AuNi$_3$Sn$_4$ (space group Pmma, No. 51) | PET-OMat-S (machine-learned potential) | compression modulus: 99 GPa
C$_2$Nb$_2$TaV (space group Cm, No. 8) | MACE-MPA-0 (machine-learned potential) | compression modulus: 230 GPa